Calculated properties

Crystal  Space group  Case  Theory  Isomer shift against CaSnO3 or SnO2 (Sn) [mm/s]  Quadrupole splitting (Sn) [mm/s]  Field gradient Vzz (Sn) [×10²¹ V/m²]  Field gradient's asymmetry (Sn)
Cs2Ce2SnS6  C2/m, no. 12  Mössbauer signal from 119Sn nuclei  r2SCAN+rVV10  3.77  0.12  -1.45  0.16
Ag3SnSe2S2  C2  119Sn Mössbauer spectrum  r2SCAN+rVV10  1.61  0.02  -0.29  0.32
Ba3SnTe4  P4/mmm, no. 123  Mössbauer signal from 119Sn nuclei  r2SCAN+rVV10  3.73  0.23  -2.73  0.00
BaLaMnSnO6  Cm, no. 8  Mössbauer signal from 119Sn nuclei  DFT-r2SCAN  0.21  0.85  -10.2  0.18
RbHgSnTe3  Cmcm, no. 63  Mössbauer signal from 119Sn nuclei  r2SCAN+rVV10  2.77  -0.35  4.24  0.11
SrAg2Sn2  C2/m, no. 12  Mössbauer signal from 119Sn nuclei  DFT-r2SCAN  1.95  -0.62  7.44  0.02
YPdSn  Pnma, no. 62  Mössbauer signal from 119Sn nuclei  DFT-r2SCAN  1.66  -0.96  11.6  0.03
TiSnO4  I41md  119Sn Mössbauer spectrum  DFT-r2SCAN  0.04  -0.49  5.92  0.18